| formula | space group | case | functional | remark | result |
|---|---|---|---|---|---|
| H/Ge(001)-(2×1) | - | reaction GeCl2(g) + H* → GeHCl2* (insertion in a surface bond) at a surface Ge atom, surface supercell of 2.56 nm² | transition-state theory on r2SCAN+rVV10 | not checked against measurements | log10 of the rate of crossing the barrier in s⁻¹ (from the gas at 1 Torr, per free site, 300 °C) -3.1; log10 of the rate of crossing the barrier in s⁻¹ (from the gas at 1 Torr, per free site, 400 °C) -2.4; log10 of the rate of crossing the barrier in s⁻¹ (from the gas at 1 Torr, per free site, 500 °C) -1.9; log10 of the rate constant of crossing the barrier in s⁻¹ (from the adsorbed state, 300 °C) 2.4; log10 of the rate constant of crossing the barrier in s⁻¹ (from the adsorbed state, 400 °C) 3.9; log10 of the rate constant of crossing the barrier in s⁻¹ (from the adsorbed state, 500 °C) 5.1 |
| 2-atom Ru cluster on β-Si3N4(10-10) with 4.5 NH2 and 4.5 NH per nm² | - | - | r2SCAN+rVV10 | this method missed its lab check; reactions weren't searched for, so a lower one may exist | energy of a form that breaks surface bonds, relative to the lowest intact form -1.14 eV |
| GeSe in the amorphous state | - | reaction Ge-Ge + H2O → Ge-OH + H-Ge of one molecule with one Ge-Ge bond, site-averaged over 3 representative bonds | rev-vdW-DF2 on r2SCAN+rVV10 geometries | barely checked against measurements; a learned potential made the glass; probably about 0.2 eV too low, to judge by coupled cluster on molecules; many such bonds gave no path; at some sites the attacked bond doesn't fully break; at some sites it includes a lasting rearrangement of the glass | transition-state energy (relative to the free gas and the empty glass) 1.72 eV |
| 4H-SiC | P63mc | sulfur-magnesium pair (S_C–Mg_Si), 4H host, defect with charge +1 and trigonal C3v symmetry | r2SCAN meta-GGA | - | mean distance from Mg to 3 C neighbours (for the defect's Mg, 96-site cell, one k-point) 2.039 Å; net spin moment 1 μB |
| RuSi | Pm-3m | gold diffusing by the vacancy mechanism, substitutional on the Ru site, paired with V_Ru | r2SCAN meta-GGA | this method missed its lab check; may not be converged with the cell's size; an upper bound | activation energy of diffusion at a fixed vacancy concentration 3.37 eV |
| ordered Hf0.5Zr0.5O2 | P-1 | palladium at an interstitial site (Pd_i), ordered alloy, under the most favorable growth conditions for the defect, Δμ_Pd = 0 eV relative to the elemental phase | r2SCAN with HSE06 band edges | a lower state may be missing; not checked against measurements | formation energy with Fermi level at valence band top (charge +2) -1.93 eV; formation energy with Fermi level at valence band top (charge +1) 1.06 eV; formation energy with Fermi level at valence band top (charge 0) 4.08 eV; formation energy with Fermi level at valence band top (charge -1) 9.03 eV; formation energy with Fermi level at valence band top (charge -2) 13.52 eV; formation energy with Fermi level at valence band top (charge -3) 18.89 eV |
| initial complex of WH2F4 with AlH3 on the gas-phase ligand-exchange pathway to WH3F3 + AlH2F | - | multiplicity: singlet | ωB97X-D3(BJ) | - | entropy at 298 K and 1 bar relative to the separated reactants -147.3 J/(mol K); W-Al distance (additional bond between the two reactants) 2.81 Å; W-Al Mayer bond order (additional bond between the two reactants) 0.38; H-Al distance (additional bond between the two reactants) 1.79 Å; H-Al Mayer bond order (additional bond between the two reactants) 0.30; total Hirshfeld charge on the first reactant's atoms -0.09 e |
| polar orthorhombic ZrO2 (space group Pca2_1) with 6.25% of the cations replaced by Sc and 3.12% by W | - | fully relaxed, single Zr29Sc2WO64 SQS | DFT (PBEsol) | - | mean static permittivity (at fixed strain) 27.0; static permittivity along the long axis a (at fixed strain) 22.9; static permittivity along b (at fixed strain) 29.6; static permittivity along the polar axis c (at fixed strain) 28.5 |
| ZB GaAs | - | vacancy-oxygen pair (V_As–O_As), spin state with total moment 1 μB for defect charge +1 and 0 μB for defect charge 0, metastable form of the defect at charge +1 | HSE06 hybrid DFT | one charge is never the lowest (negative U); such energies were too low in their lab check | vertical emission energy if radiative (electron capture at charge +1) 0.64 eV; vertical photoionization energy (hole release from charge +1) 0.71 eV |
| a-In-Zn-O (cation ratio In:Zn = 1:5) | - | Zn atom (bonded to 3 O at 1.89 to 1.93 Å), quenched structure 6, no defects | HSE06 on r2SCAN geometries | such values missed their lab check; a learned potential made the glass | quadrupole coupling C_Q of ⁶⁷Zn 51.5 MHz |
| wurtzite AlN | P63mc | interstitial Ti, charge +2, 2 unpaired electrons | DFT (PBEsol) | - | distance from Ti to N (the nearest N) 1.99 Å; stretching force constant between Ti and N (the nearest N) 11.1 eV/Å²; distance from Ti to N (the 2nd to 3rd nearest N) 2.15 Å; stretching force constant between Ti and N (the 2nd to 3rd nearest N) 5.9 eV/Å²; distance from Ti to N (the 4th to 5th nearest N) 2.25 Å; stretching force constant between Ti and N (the 4th to 5th nearest N) 2.7 eV/Å² |
| second intermediate in the aqueous cleavage of the Si-Si bond of Si(SiH3)3-SiH3 (a cluster model of silicon) by OH⁻ with N(CH3)4⁺ | - | 3 further explicit waters, etchant at 1 mol/L, its parts already together, associative path; at this point: with the bond broken and a new group on the center | ωB97M-V/SMD//B3LYP-D4 | - | Si-Si Wiberg bond order (bond to the leaving group) 0.03; intrinsic atomic orbital charge on the central Si 0.47 e; intrinsic atomic orbital charge on the leaving Si -0.22 e; Si-O Wiberg bond order (new bond) 0.74 |
| unpassivated (0001) face of hexagonal La2O3 | - | ordered monolayer of the phosphonic acid C6H7O3P (R-PO(OH)2 → RPO3H* + H*, R = phenyl, H* on a surface anion), 3.74 molecules per square nanometre, with 2 in the computational cell | r2SCAN+rVV10 on rev-vdW-DF2 geometries | not checked against measurements; protons moved, so the layer isn't quite the equation's product; includes a rearrangement of the surface | reaction energy per molecule (from the uncoated surface and the gas, negative if favourable) -4.21 eV |
| Cl-doped amorphous In-Ga-O (one Cl_O, In:Ga = 1:5) | - | site: O, original bonds: O–Ga 1.85 Å, O–Ga 1.90 Å, O–Ga 1.91 Å | DD-PBE0 | a learned potential made the glass; not checked against measurements; one site in one model; includes a lasting rearrangement of the glass | transition level below conduction band (+1/-1) -0.09 eV |
| adsorbed Au monomer on Ti(0001) stretched biaxially by 1.5% | - | - | DFT (PBEsol) | not checked against measurements | hopping diffusion barrier in the easiest direction 0.111 eV |
| InGaZnO4 in the amorphous state | - | Zn atom (bonded to 5 O; 3.48 Å from the defect) at an O vacancy holding one H (charge -1; as H on metal; the missing O was bonded to 1 In, 2 Ga and 1 Zn; nearest metals Zn at 1.9 Å, Ga at 1.9 Å, In at 2.5 Å, Ga at 2.9 Å and Ga at 3.1 Å) | r2SCAN meta-GGA | not checked against measurements; a learned potential made the glass; it may ionize in a larger cell; metals trap two of the electrons, and in HSE06 such forms are almost never as stable as charge +1; includes a lasting rearrangement of the glass; without the cell's charged background, about 0.2 eV higher per unit of positive charge; with the core hole its sign may differ | initial-state Zn 1s binding-energy shift (relative to its element's mean in the defect-free film) 0.05 eV; initial-state Zn 1s binding-energy shift (relative to the same atom without the defect) 0.16 eV |
| a-In-Zn-O (cation ratio In:Zn = 2:1) | - | In atom (bonded to 5 O; to 6 O without the defect; 3.89 Å from the defect) at interstitial H (charge +1; as a hydroxyl; nearest metals Zn at 2.5 Å, In at 2.6 Å, In at 2.6 Å, Zn at 2.7 Å and In at 2.8 Å) | LAK on r2SCAN geometries | such values missed their lab check, which had only other elements; a learned potential made the glass | quadrupole coupling C_Q of ¹¹⁵In 162 MHz |
| Pd at the Σ7 (321)[-111] symmetric tilt grain boundary in fcc Cu | - | substituting on the most compressed Cu site, one solute atom per 0.96 nm² | r2SCAN meta-GGA | this method missed its lab check | segregation energy from a substitutional site in bulk Cu (negative if bound) 0.23 eV |
| gas-phase proton-transfer reaction Al(C2H5)Cl2 + HCl → AlCl3 + C2H6 | - | - | transition-state theory with Eckart tunneling on r2SCAN-D4//ωB97X-D3(BJ) | the same calculation in ωB97M-V missed its lab check on rates | log10 of the rate constant in cm³ molecule⁻¹ s⁻¹ (100 °C, high-pressure limit) -12.5; log10 of the rate constant in cm³ molecule⁻¹ s⁻¹ (200 °C, high-pressure limit) -12.7; log10 of the rate constant in cm³ molecule⁻¹ s⁻¹ (300 °C, high-pressure limit) -12.7; log10 of the rate constant in cm³ molecule⁻¹ s⁻¹ (400 °C, high-pressure limit) -12.8 |
| monoclinic HfO2(-111) hydroxylated to 2.3 bridged and 2.3 terminal OH groups/nm² | - | C atom (in C10H14IrO4; bonded to 3 H and C; one of 4 alike) of the adsorbed product of the step O-H* + Ir(acac)3 → O-Ir(acac)2* + Hacac, adsorption density 0.76 nm⁻² | r2SCAN+rVV10 | the product may have lower forms | bond length C-H 1.09 Å; bond length C-C 1.50 Å; height above the adsorbate-free surface's top heavy atom 1.9 Å |
| the gas-phase reaction Ru(dmpd)2 + SiH(NH2)3 → RuH(dmpd) + Si(NH2)3(CH(C(CH2)(CH3))2) | - | second reactant: a molecular model of a hydride on nitride; surface modeled: silicon nitride; dmpd: 2,4-dimethylpentadienyl | r2SCAN-D4//ωB97X-D3(BJ) | not checked against measurements | reaction enthalpy at 298 K 243.4 kJ/mol |
| low-cristobalite SiO2(101) carrying 4.9 single (Q³) SiOH groups per 100 Å² | - | reaction O-AlEt2* + H2O2 → O-AlEt(OOH)* + C2H6 (co-reactant's ligand exchange; following O-H* + AlEt3 → O-AlEt2* + C2H6; the grafted Al is bonded to one O and one OH of the surface), simulation cell of area 1.63 nm² | r2SCAN+rVV10 | includes a rearrangement of the surface | zero-point correction to the adsorption energy before reaction 0.08 eV |
| monoclinic ZrO2 | - | strontium-carbon pair (Sr_Zr–C_O), charge +2, at a 3-fold site of O, C1 symmetry, local vibrational mode: the 2nd highest of 3, an asymmetric O-C-O stretch | r2SCAN meta-GGA | its lab check passed, but had no case like this; the structure may be metastable in r2SCAN | harmonic wavenumber 1203 cm-1; harmonic wavenumber (¹³C in place of ¹²C at the defect's C) 1171 cm-1; harmonic wavenumber (¹⁸O in place of ¹⁶O at an O 1.32 Å from the defect's C) 1186 cm-1 |
| otherwise H-covered diamond(001)-2×1 | - | reaction F* + H* → HF(g) (recombinative desorption) at the two atoms of one dimer (C-F and C-H), surface supercell of 1.01 nm² | rev-vdW-DF2//r2SCAN+rVV10 | r2SCAN+rVV10 missed its lab check on barriers | activation barrier 3.19 eV; reverse barrier (from the adsorbed products) 0.70 eV |